{"compound": "Pb4Pt3Sn5O24", "space_group": "P2, #3", "method": "HSEsol", "formation energy [eV per atom]": -1.2}
{"compound": "LaPt2Al", "space_group": "P63/mmc, #194", "system": "(10-13) slab", "method": "r2SCAN", "surface energy [J/m²]": 1.2}
{"compound": "Co7Al", "space_group": "Fm-3m, #225", "method": "r2SCAN", "density [g/cm³]": 8.21, "energy above competing phases [meV/atom]": 69, "cohesive energy [eV/atom]": 4.65, "states at Fermi level [per eV per atom]": 0.72}
{"compound": "ScHf2N", "space_group": "R-3m, #166", "method": "r2SCAN", "bulk modulus [GPa]": 136}